Compound & Space group & Method & Compression modulus [GPa] \\
\hline
Ni$_{8}$RuS$_{8}$ & Fm$\bar{3}$m & r²SCAN & 138 \\
Na$_{3}$Mg$_{2}$RuO$_{6}$ & C2/m & r²SCAN & 112 \\
ScMnNiSi₂ & I-4m2, tetragonal & r²SCAN & 125 \\
Co$_{2}$Pd$_{2}$AsP & P4mm & r²SCAN & 181 \\